Computed values

formula  symmetry  functional  result
Nb4MoSe10  R3m  r²SCAN+rVV10  magnetisation 0.12 T; spin polarisation at Fermi level -66 %
triclinic C28H28CuN2O8  P-1, triclinic  r²SCAN+rVV10  magnetisation 0.019 T
tetragonal intermetallic YTaFe2  P4/mmm, tetragonal  r2SCAN meta-GGA  magnetisation 0.60 T; spin polarisation at Fermi level -34 %
thiospinel Ti2MgS4  -  r2SCAN meta-GGA  magnetisation 0.17 T; spin polarisation at Fermi level 100 %